Computed values

## aqueous-phase [Bi(C6H5O2)(H2O)6]2+, distorted pentagonal bipyramidal, singlet, ligand bound by 1 phenolic O, protonated at phenolic O; ligand, in any protonation state: catecholate
ωB97M-V/SMD//B3LYP-D4 with no outer waters results
Wiberg bond order from Bi to the ligand's phenolic O: 0.57
lowest Wiberg bond order from Bi to water: 0.13
highest Wiberg bond order from Bi to water: 0.26